Simulation summary

Y3GaO [Pm-3m] by r2SCAN => average volume per atom 21 A^3/atom
Cd₃Y₂O₆ [R3m] by MACE-MPA-0 (machine-learned potential) => c44 20.90 GPa, Poisson's ratio ν_H in the Hill approximation 0.380, speed of sound (longitudinal, polycrystalline) 5.035 km/s, transverse wave speed c_T in a polycrystalline solid 2.215 km/s, θ_D from elastic constants 292.1 K
Mg₂AgGaSeS₃ [Cm] by r2SCAN => formation energy from the elements -1.1 eV atom⁻¹
Pb₄CdS₄Te [I4/m] by HSE06 => theoretical energy band gap 1.3 eV
BiInOS2 [P4/nmm] by rev-vdW-DF2 => harmonic average of the effective mass of holes over crystal directions 0.915 m₀
Au₅Ag₄Sb [P3m1], under 16 GPa by r2SCAN => average volume per atom 18 A^3/atom
ordered Tl₂Se₀.₅S₀.₅ [R3̄m] by HSE06 => theoretical energy band gap 0.0 eV
InAl₄As₄Sb [R3m] by vdW-DF3-opt2 => theoretical lowest direct band-gap energy E_dir 0.567 eV
MgPd₃Cu₂ [P3̄m1], +1.5% isotropic strain within the (101̄0) plane by PET-OMAD-S (machine-learned potential) => average volume per atom 14 A^3/atom
mercuric oxide [P3₂21], -0.75% isotropic strain within the (101̄0) plane by HSE06+D3 (remark: doubtful) => harmonic average of the effective mass of holes over crystal directions 1.539 m₀
Na₂MgSnSSe₃ [Cm] by PBEsol => θ_D from elastic constants 145.5 K
Ge2TeSe [P4/mmm], -1% uniaxial strain along [110] by SCAN+rVV10 => theoretical energy band gap 0.0 eV